Simulation summary

r2SCAN+rVV10 gives In3 S2 Se2 (#12) a spin polarization of the current (negative for minority spin) of 0.00 %, a root-mean-square Fermi speed ⟨v_F²⟩^(1/2) of 8.21 10⁵ m/s, a minimum plasma frequency over all directions of 1.80 eV, a ρ × λ of 33.3 10⁻¹⁶ Ω m², a ρλ along the best axis of 24.4 10⁻¹⁶ Ω m² and a ρλ along the worst axis of 117.8 10⁻¹⁶ Ω m². DFT-r2SCAN predicts that Pd3 Sr1 Zn2 (#191) has a spin polarization of the current (negative for minority spin) of 0.00 %, a minimum plasma frequency over all directions of 3.58 eV, a plasma frequency maximized over polarization directions of 7.52 eV, a ρ × λ of 15.8 10⁻¹⁶ Ω m², a ρλ along the best axis of 8.6 10⁻¹⁶ Ω m² and a ρλ along the worst axis of 27.2 10⁻¹⁶ Ω m².